- Al3CuPt2 [No. 164]: MACE-MPA-0 (machine-learned potential) (remark: without LO-TO splitting) highest zone-center phonon frequency 279 cm⁻¹
- Br4I2K2Te [No. 87], at the lattice parameters of Rb2TeBr4I2: SOGGA11 (remark: without LO-TO splitting) highest zone-center phonon frequency 184 cm⁻¹
- AlPt3 [No. 221], -3.6% equibiaxial strain in (001), other strain components zero: MEAM (force field) (remark: without LO-TO splitting) highest zone-center phonon frequency 431 cm⁻¹
- AgCuIn2Se4 [I-4], +3% shear strain between [001] and [100]: PBEsol (remark: without LO-TO splitting) highest zone-center phonon frequency 209 cm⁻¹
- L12 Fe3Ga [No. 221], [001]–[110] shear strain: +1.5%: PET-OMat-S (machine-learned potential) (remark: without LO-TO splitting) highest zone-center phonon frequency 279 cm⁻¹
- FMgO [No. 12]: r2SCAN+D3(BJ) (remark: without LO-TO splitting) highest zone-center phonon frequency 1005 cm⁻¹
- O12Si2Y5 [No. 12]: MACE-MPA-0 (machine-learned potential) (remark: without LO-TO splitting) highest zone-center phonon frequency 655 cm⁻¹
- GaRh7 [No. 225]: PET-MAD-S 1.6 (machine-learned potential) (remark: without LO-TO splitting) highest zone-center phonon frequency 271 cm⁻¹
- Pb2SeTe [R-3m]: PBEsol (remark: without LO-TO splitting) highest zone-center phonon frequency 139 cm⁻¹
- CaCu2S4Si [No. 121], ε_[100] = +1.6%, uniaxial: PBEsol (remark: without LO-TO splitting) highest zone-center phonon frequency 511 cm⁻¹
- AuPSr2 [No. 225]: r²SCAN (remark: without LO-TO splitting) highest zone-center phonon frequency 152 cm⁻¹
- ordered K0.5Na0.5NbO3 [No. 6], -2.25% (001) biaxial strain: r²SCAN (remark: without LO-TO splitting) highest zone-center phonon frequency 887 cm⁻¹
- Co2MgTa [No. 123], +1.6% equibiaxial strain in (001), other strain components zero: PET-OMat-S (machine-learned potential) (remark: without LO-TO splitting) highest zone-center phonon frequency 278 cm⁻¹
- BiInS3 [No. 12]: LDA (remark: without LO-TO splitting) highest zone-center phonon frequency 300 cm⁻¹
- ordered Cs0.5Rb0.5H [No. 160]: PBEsol (remark: without LO-TO splitting) highest zone-center phonon frequency 728 cm⁻¹
- L10 IrTa, ε_[100] = +1.5%, uniaxial: PET-OMAD-S (machine-learned potential) (remark: without LO-TO splitting) highest zone-center phonon frequency 180 cm⁻¹